formula & symmetry & system & method & remark & result \\
\hline
YNi$_2$SiP & No. 107 & (100) surface, thickness t = 5.8 Å & r²SCAN & - & mean distance to the nearest neighbour 2.355 Å; distance between the film's outermost nuclei 4.206 Å; shortest distance between two atoms 2.164 Å \\
AuAg$_4$In & No. 65 & (100) surface, thickness t = 8.2 Å & BEEF-vdW & doubtful: it includes the strain energy of another functional's geometry & surface energy 0.74 J/m² \\
pyrite-type SiN$_2$ & - & - & r²SCAN & - & calculated smallest direct gap 6.353 eV \\
YSeO$_3$F & No. 14 & substitutional P on the O site ($\mathrm{P_{O}}$) (3-fold site), sublattice concentration 1/12 & HSE & - & calculated widest gap near the Fermi level 2.077 eV; calculated gap between filled and empty levels 2.077 eV; net spin moment of the cell 1 μB \\
Ag$_3$Al$_5$ & No. 123 & - & GGA-PBEsol & without LO-TO splitting & highest zone-center phonon frequency 318 cm⁻¹ \\
CaLaAuZn & F-43m & - & PET-OMAD-S (machine-learned potential) & - & longitudinal speed of sound in a polycrystal 3.483 km/s; transverse speed of sound in a polycrystal 1.855 km/s; elastic Debye temperature 212.7 K \\
FeZnSnO$_4$ & No. 74 & neutral interstitial H ($\mathrm{H_{i}}$), simulation box of 28 atoms & optPBE-vdW & - & density of states within about 0.4 eV of the Fermi level 0.296 states/eV per atom; spin polarisation near the Fermi level -88.25 %; net spin moment of the cell 15.59 μB; largest spin moment on one atom 3.537 μB \\
Ca$_5$Ag$_2$Al & No. 69 & neutral Al-site vacancy ($\mathrm{V_{Al}}$), simulation box of 32 atoms & GGA-PBEsol & - & density of states within about 0.4 eV of the Fermi level 0.738 states/eV per atom \\
Ba$_4$SrGaAl$_5$ & No. 187 & neutral Al-site vacancy ($\mathrm{V_{Al}}$) (3-fold site), pure-element reservoirs, 33-atom supercell & HSE & doubtful: it includes the strain energy of another functional's geometry & formation energy 1.04 eV \\
MnReIr8 & P4/m & - & MACE-MPA-0 (machine-learned potential) & - & transverse speed of sound in a polycrystal 3.156 km/s; elastic Debye temperature 429.4 K \\
KF & Pm-3m & Cl substituting for F, 1 in 16 & r²SCAN & - & substitution energy 2.19 eV \\
Co3Si & Pmmn & (100) surface, 4.0 Å film & r²SCAN & - & work function 4.96 eV \\
Ga$_6$PSb$_5$ & No. 156 & neutral Ga-site vacancy ($\mathrm{V_{Ga}}$) (site 4 of 6), simulation box of 36 atoms & r²SCAN & - & mean outward shift of the defect site's first shell of neighbours -0.329 Å; largest shift of a host atom 0.340 Å \\
BaCuSi & No. 129 & (100) surface, thickness t = 8.3 Å & rev-vdW-DF2 & doubtful: it includes the strain energy of another functional's geometry & surface energy 0.79 J/m² \\
HfZr$_3$N$_4$O$_2$ & No. 38 & - & MACE-MPA-0 (machine-learned potential) & - & shear modulus (Hill average) 26.70 GPa; Young's modulus (Hill average) 75.01 GPa; highest zone-centre vibration of the computed cell 727.5 cm⁻¹; energy of mixing from Zr2N2O and Hf2N2O in the I4/mmm structure -5.542 meV/atom; Poisson's ratio (Hill average) 0.405; longitudinal speed of sound in a polycrystal 5.786 km/s \\
Sc$_6$Zn$_2$CS & No. 12 & - & PET-MAD-S 1.6 (machine-learned potential) & - & volume 19.2 Å³ per atom \\
Y$_2$ScGe$_2$ & No. 127 & - & HSE & doubtful: it includes the strain energy of another functional's geometry & formation energy -0.96 eV per atom \\
TaPd$_6$Bi & No. 123 & neutral Ta-site vacancy ($\mathrm{V_{Ta}}$), simulation box of 32 atoms & HSE & - & density of states within about 0.4 eV of the Fermi level 0.307 states/eV per atom \\
BaPtTeO6 & P312 & - & SevenNet-l3i5 (machine-learned potential) & - & lowest optical phonon at the zone centre (negative if imaginary) 84.12 cm⁻¹ \\
MgNi$_4$O$_8$ & No. 166 & substitutional Se on the O site ($\mathrm{Se_{O}}$) (3-fold site), sublattice concentration 1/16 & WC & not the ground state & net spin moment of the cell 3.963 μB; largest spin moment on one atom 1.551 μB \\
Y$_4$Au$_5$In & No. 123 & (110) surface, thickness t = 10.0 Å & GGA-PBEsol & - & work function 3.42 eV \\
La2Pt3NiIn2 & P3m1 & - & r²SCAN & - & density of states within about 0.4 eV of the Fermi level 0.505 states/eV per atom \\
K$_2$TlSbCl$_6$ & No. 146 & neutral Cl self-interstitial ($\mathrm{Cl_{i}}$), pure-element reservoirs, 30-atom supercell & r2SCAN+D3(BJ) & - & formation energy -0.31 eV \\
cubic double perovskite strontium aluminum niobate & - & substitutional Re on the Nb site ($\mathrm{Re_{Nb}}$), sublattice concentration 1/4 & r²SCAN & - & lattice constant a 7.779 Å; mean distance from the doped site to its 6 nearest neighbours 1.973 Å; change in volume per atom -0.387 % \\